Hg2Ge2Bi3As [C2, monoclinic]
functional: LDA
formation enthalpy: 0.18 eV/atom

In2AlGaAs2Sb2 [Pm, monoclinic]
functional: HSE06
me*: 0.05 m₀

PdAuIn2 [P-3m1]
functional: r2SCAN
mean atomic volume: 21.2 A^3/atom

La2Ta3NbRu6 [I4mm, tetragonal]
functional: r2SCAN
formation enthalpy: -0.36 eV/atom